Computed values

| crystal | space group | system | functional | remark | surface energy per unit area [J m⁻²] |
|---|---|---|---|---|---|
| SrCeGd11Cu3O24 (01-1) | P1 | - | r²SCAN | - | 0.84 |
| TiTa3S6 (0001) | P6_322 | - | r2SCAN+rVV10 | - | 1.15 |
| Ti5V4C6 | P21/m | (13-2) surface | r²SCAN | - | 2.12 |
| As2Se2S (401) | C2/m | - | r2SCAN+D4 | - | 0.19 |
| PtRuP8F24 (20-1) | C2 | - | r2SCAN+rVV10 | perhaps lowered by a distortion | 0.11 |
| MgIn2SnN4 (110) | I-4 | - | r2SCAN+rVV10 | may be polar | 1.94 |
| α-Mg2V2O7 (10-1) | - | - | r²SCAN | - | 0.70 |
| ScAl7O12 (001) | Pc | - | r²SCAN | - | 1.73 |
| LaBiMnO6 | P-31c | (10-12) surface | r²SCAN | - | 0.95 |
| Ba4BiSe3 (110) | Pm-3m | - | r2SCAN+rVV10 | - | 0.54 |
| SrThSb (001) | P4/nmm | - | r2SCAN+rVV10 | - | 0.51 |
| NiAl2SiO6 (10-14) | R3 | - | r2SCAN+U | may be polar | 1.68 |
| Rb2HgCd2Te4 (010) | I222 | - | r2SCAN+rVV10 | - | 0.28 |
| Bi2TiO5 (510) | Cm | - | r²SCAN | - | 0.79 |
| Ba2Ta2O7 | Immm | (100) surface | r²SCAN | - | 0.84 |
| SrAl2O4 | C2 | (110) surface | r²SCAN | - | 1.42 |
| Gd2Hf2O7 (111) | Fd-3m | - | r²SCAN | - | 1.17 |
| SrPbIn2Ge8N14 | P-4 | (101) surface | r²SCAN | perhaps lowered by a distortion | 1.45 |
| AcRu2Ge2 (101) | P4/nmm | - | r²SCAN | - | 1.44 |
| PtCu2Be9 | P-4m2 | (112) surface | r²SCAN | - | 2.36 |
| La3Lu2Al3O12 (100) | Ia-3d | - | r²SCAN | - | 1.48 |
| Cu2CdSiS4 (001) | I-42m | - | r²SCAN | - | 0.39 |
| Ho3Er2Se6 (10-1) | C2/m | - | r2SCAN+rVV10 | - | 0.72 |
| SrGe4O9 (10-11) | P321 | - | r²SCAN | may be polar | 1.19 |